Calculated properties

## gaseous MgF2, name: magnesium difluoride
G0W0@ωB97X-D3(BJ)//ωB97X-D3(BJ) results
remark: not checked against measurements
binding energy of occupied level 2 (counted from the highest, with levels of like energy grouped): 14.3 eV
binding energy of occupied level 3 (counted from the highest, with levels of like energy grouped): 14.9 eV
binding energy of occupied level 4 (counted from the highest, with levels of like energy grouped): 34.8 eV

## gaseous SnCl2(NH3), name: amminedichlorotin
G0W0@ωB97X-D3(BJ)//ωB97X-D3(BJ) results
remark: not checked against measurements
binding energy of occupied level 2 (counted from the highest, with levels of like energy grouped): 10.7 eV
binding energy of occupied level 3 (counted from the highest, with levels of like energy grouped): 11.1 eV
binding energy of occupied level 4 (counted from the highest, with levels of like energy grouped): 11.5 eV
binding energy of occupied level 5 (counted from the highest, with levels of like energy grouped): 12.1 eV
binding energy of occupied level 6 (counted from the highest, with levels of like energy grouped): 13.1 eV
binding energy of occupied level 7 (counted from the highest, with levels of like energy grouped): 15.9 eV

## gaseous TeMeCl, name: chloro(methyl)tellurium
G0W0@ωB97X-D3(BJ)//ωB97X-D3(BJ) results
remark: not checked against measurements
binding energy of occupied level 2 (counted from the highest, with levels of like energy grouped): 10.9 eV
binding energy of occupied level 3 (counted from the highest, with levels of like energy grouped): 12.0 eV
binding energy of occupied level 4 (counted from the highest, with levels of like energy grouped): 12.3 eV
binding energy of occupied level 5 (counted from the highest, with levels of like energy grouped): 13.0 eV
binding energy of occupied level 6 (counted from the highest, with levels of like energy grouped): 15.2 eV
binding energy of occupied level 7 (counted from the highest, with levels of like energy grouped): 19.1 eV

## gaseous In(OiPr), name: isopropoxoindium
G0W0@ωB97X-D3(BJ)//ωB97X-D3(BJ) results
remark: not checked against measurements
binding energy of occupied level 2 (counted from the highest, with levels of like energy grouped): 9.2 eV
binding energy of occupied level 3 (counted from the highest, with levels of like energy grouped): 10.4 eV
binding energy of occupied level 4 (counted from the highest, with levels of like energy grouped): 12.5 eV
binding energy of occupied level 5 (counted from the highest, with levels of like energy grouped): 13.4 eV
binding energy of occupied level 6 (counted from the highest, with levels of like energy grouped): 13.7 eV
binding energy of occupied level 7 (counted from the highest, with levels of like energy grouped): 14.6 eV

## gaseous In(hfac), name: (hexafluoroacetylacetonato)indium
G0W0@ωB97X-D3(BJ)//ωB97X-D3(BJ) results
remark: not checked against measurements
binding energy of occupied level 2 (counted from the highest, with levels of like energy grouped): 9.8 eV
binding energy of occupied level 3 (counted from the highest, with levels of like energy grouped): 10.8 eV
binding energy of occupied level 4 (counted from the highest, with levels of like energy grouped): 12.4 eV
binding energy of occupied level 5 (counted from the highest, with levels of like energy grouped): 13.8 eV
binding energy of occupied level 6 (counted from the highest, with levels of like energy grouped): 14.8 eV
binding energy of occupied level 7 (counted from the highest, with levels of like energy grouped): 15.1 eV

## gaseous InH3(C2H4), name: (ethylene)trihydridoindium
G0W0@ωB97X-D3(BJ)//ωB97X-D3(BJ) results
remark: not checked against measurements
binding energy of occupied level 2 (counted from the highest, with levels of like energy grouped): 11.3 eV
binding energy of occupied level 3 (counted from the highest, with levels of like energy grouped): 14.0 eV
binding energy of occupied level 4 (counted from the highest, with levels of like energy grouped): 14.4 eV
binding energy of occupied level 5 (counted from the highest, with levels of like energy grouped): 15.8 eV
binding energy of occupied level 6 (counted from the highest, with levels of like energy grouped): 17.3 eV
binding energy of occupied level 7 (counted from the highest, with levels of like energy grouped): 20.5 eV

## gaseous Al(vinyl)3, name: trivinylaluminium
G0W0@ωB97X-D3(BJ)//ωB97X-D3(BJ) results
remark: not checked against measurements
binding energy of occupied level 2 (counted from the highest, with levels of like energy grouped): 10.3 eV
binding energy of occupied level 3 (counted from the highest, with levels of like energy grouped): 10.6 eV
binding energy of occupied level 4 (counted from the highest, with levels of like energy grouped): 12.5 eV
binding energy of occupied level 5 (counted from the highest, with levels of like energy grouped): 13.7 eV
binding energy of occupied level 6 (counted from the highest, with levels of like energy grouped): 14.2 eV
binding energy of occupied level 7 (counted from the highest, with levels of like energy grouped): 15.6 eV